First-principles data

| formula | symmetry | case | functional | remark | energy of substitution [eV] |
|---|---|---|---|---|---|
| SnAlMg$_6$ | P$\bar{6}$m2 | In$_\text{Mg}$ defect (site 2 of 2), sublattice concentration 1/18 | DFT-PBE | - | 0.05 |
| TaZrHf$_2$Se$_8$ | P2/m | Sn$_\text{Hf}$ defect (site 2 of 2), sublattice concentration 1/4 | PET-MAD-S 1.6 (machine-learned potential) | doubtful: it includes the strain energy of another functional's geometry | 3.56 |
| BaPtSi3 | I4mm | Fe substituting for Pt, 1 in 5 | DFT-PBEsol | - | 1.87 |
| Al$_2$Ru | I4/mmm | Mn$_\text{Ru}$ defect, sublattice concentration 1/9 | DFT-PBEsol | doubtful: it includes the strain energy of another functional's geometry | 1.27 |
| Al$_2$Ga$_3$Sb$_5$ | Cm | Pb$_\text{Ga}$ defect (site 2 of 3), sublattice concentration 1/9 | DFT-PBEsol | - | 1.11 |
| ZnMgO$_2$ | R$\bar{3}$m | F$_\text{O}$ defect, sublattice concentration 1/14 | DFT-PBE | doubtful: it includes the strain energy of another functional's geometry | 0.87 |
| LiCa2Tl | Fm-3m | Zn substituting for Tl, 1 in 8 | DFT-PBE | doubtful: it includes the strain energy of another functional's geometry | 0.80 |
| Al$_2$GaSb$_3$ | Imm2 | Se$_\text{Sb}$ defect (next to 2 Al and 2 Ga), sublattice concentration 1/15 | PET-MAD-S 1.6 (machine-learned potential) | - | -0.50 |